[r2SCAN] orthorhombic RhSi (space group Pnma), freestanding nanowire (growth direction [010], diameter 0.75 nm), 10 atoms per unit cell, composition Rh5Si5 (remark: magnetic here, unlike the bulk, perhaps spuriously): mean change in bond length on relaxing from the ideal cut = -2.3 %, largest distance between nuclei across the wire = 6.6 Å
[r2SCAN] cubic PtAl (space group P213), freestanding nanowire (growth direction [100], diameter 0.87 nm), 20 atoms per unit cell, composition Al10Pt10: mean change in bond length on relaxing from the ideal cut = -1.7 %, largest distance between nuclei across the wire = 7.2 Å
[r2SCAN] cubic Nb (space group Im-3m), freestanding nanowire (growth direction [100], diameter 1.52 nm), 33 atoms per unit cell (remark: magnetic here, unlike the bulk, perhaps spuriously): mean change in bond length on relaxing from the ideal cut = -1.7 %, largest distance between nuclei across the wire = 14.3 Å
[r2SCAN] tetragonal WSi2 (space group I4/mmm), freestanding nanowire (growth direction [100], diameter 1.65 nm), 51 atoms per unit cell, composition W17Si34 (remark: magnetic here, unlike the bulk, perhaps spuriously): mean change in bond length on relaxing from the ideal cut = -0.7 %, largest distance between nuclei across the wire = 15.9 Å
[r2SCAN] cubic Au (space group Fm-3m), freestanding nanowire (growth direction [110], diameter 1.52 nm), 30 atoms per unit cell: mean change in bond length on relaxing from the ideal cut = -0.6 %, largest distance between nuclei across the wire = 14.0 Å
[r2SCAN] WC (space group P-6m2), free-standing 1.21 nm diameter [2-1-10] nanowire, 32 atoms per repeat, as W16C16 (remark: magnetic here, unlike the bulk, perhaps spuriously): mean change in bond length on relaxing from the ideal cut = -2.1 %, largest distance between nuclei across the wire = 11.1 Å
[r2SCAN] hexagonal Ru (space group P63/mmc), freestanding nanowire (growth direction [2-1-10], diameter 1.21 nm), 23 atoms per unit cell (remark: magnetic here, unlike the bulk, perhaps spuriously): mean change in bond length on relaxing from the ideal cut = -1.3 %, largest distance between nuclei across the wire = 10.8 Å
[r2SCAN] cubic Cu (space group Fm-3m), freestanding nanowire (growth direction [110], diameter 1.99 nm), 69 atoms per unit cell: mean change in bond length on relaxing from the ideal cut = -0.4 %, largest distance between nuclei across the wire = 19.9 Å
[r2SCAN] cubic Al3Sc (space group Pm-3m), freestanding nanowire (growth direction [100], diameter 2.16 nm), 88 atoms per unit cell, composition Al66Sc22: mean change in bond length on relaxing from the ideal cut = -0.3 %, largest distance between nuclei across the wire = 20.8 Å
[PBEsol] Pt (space group Fm-3m), free-standing 1.25 nm diameter [100] nanowire, 32 atoms per repeat: mean change in bond length on relaxing from the ideal cut = -1.3 %, largest distance between nuclei across the wire = 11.0 Å
[r2SCAN] cubic CoSi (space group P213), freestanding nanowire (growth direction [100], diameter 0.65 nm), 14 atoms per unit cell, composition Co7Si7 (remark: partly reconstructed from the ideal cut; magnetic here, unlike the bulk, perhaps spuriously): mean change in bond length on relaxing from the ideal cut = -1.0 %, largest distance between nuclei across the wire = 5.2 Å